| Compound | Symmetry | Case | Method | Result |
|---|---|---|---|---|
| Li4Ir7As6 | Im-3m | - | r2SCAN | volume 15.0 A^3/atom |
| AcPd3Be2 | P6/mmm | - | r2SCAN | shear modulus G 57 GPa; tensile modulus 148 GPa |
| LiGeSi2As3 | P63/m | - | HSE06 | theoretical bandgap 1.75 eV |
| InHf2ZrS6 | P-31m | - | a search for other structures (r2SCAN+rVV10, from learned potentials' guesses) | energy difference E(lowest other structure found) − E(crystal) -18 meV/atom |
| (20-3)-oriented Mg3Zr4N7 surface | C2/m | - | r2SCAN | γ_surf 1.36 J m-2 |
| HgCdS2 | I-42d | - | DD-r2SCANH with spin-orbit coupling | theoretical bandgap 1.40 eV |
| Hf18C14Bi6NI | P31m | - | r2SCAN | formation energy from the elements -0.95 eV/atom |
| Zn3In2O6 | R3m | - | r2SCAN | theoretical density 6.19 g/cm^3; energy relative to competing phases 84 meV/atom; E_coh 4.04 eV/atom |
| rubidium lead trichloride | Pnma | - | PBEsol | bulk elastic modulus 22 GPa |
| Ag2CdGeTe2Se2 | C2 | - | r2SCAN+rVV10 | magnetic moment per atom 0.00 μB/atom |
| ScNi2P2 | P-3m1 | - | r2SCAN | magnetic moment per atom 0.00 μB/atom |
| Cs2NaAl2AsSe3 | Pnma | - | r2SCAN+rVV10 | volume 30.7 A^3/atom |
| PaV2Si2C | I4/mmm | (112) surface | r2SCAN | γ_surf 2.00 J m-2 |
| Cd14GeTe16 | P-42m | - | r2SCAN+rVV10 | magnetic moment per atom 0.00 μB/atom |
| Na2Li9MgV11SiO36 | P1 | - | r2SCAN | magnetic moment per atom 0.00 μB/atom |
| CsRbLa2Th2Ti2O12 | P1 | - | r2SCAN | shear modulus G 57 GPa; tensile modulus 149 GPa |